First-principles data

- WF₆ on clean RuO₂(110), coverage 0.85 per nm², intact: rev-vdW-DF2 (remark: partly dissociated, with a bond stretched by over 18%) shortest W_ads–O_surf bond distance 1.95 Å